First-principles data

* monoclinic hafnia (P2_1/c), S atom occupying an O lattice site complexed with a Sn atom occupying a Hf lattice site (SO–SnHf), charge +1, spin 1/2, on the O site with 3 Hf at a mean 2.08 Å, about C1 symmetry, nucleus: Hf with 6 O at 2.03 to 2.23 Å and 1 S at 2.82 Å, 2.82 Å from the atom with the most spin: DD-PBE0 on HSE06 geometries (remark: this charge is never the stable one; the isotropic part lacks core polarization) isotropic hyperfine coupling constant of ¹⁷⁷Hf 6.97 MHz, axial part (A∥ − A_iso)/2 of the ¹⁷⁷Hf hyperfine tensor 4.15 MHz